DFT results

crystal, symmetry, system, theory, remark, result
Al2 As5 In3 (11-20) surface, No. 160, 4.2 Å film, HSE03, -, calculated smallest direct gap 2.377 eV
zinc-blende silicon carbide, -, "B substituting for C, 1 in 27", WC, doubtful: it includes the strain energy of another functional's geometry, substitution energy E_sub 2.3 eV